DFT results

RbMnF4 (P4/mmm) by PBE → crystal density 3.58 g cm⁻³, cohesive energy (E_coh) 4.17 eV/atom, DOS(EF) 0.11 per eV per atom
Na3(HSO4)(SO4)·H2O (P1) by r2SCAN → crystal density 2.28 g cm⁻³, formation energy ΔEcp relative to the most competing phases 30 meV per atom, cohesive energy (E_coh) 4.09 eV/atom